TM predicts that palladium substituting for rhodium (site 1 of 3) in Zr3MoRh2 (P-3m1) (1 in 12) has a density of states within about 0.4 eV of the Fermi level of 0.599 states/eV per atom.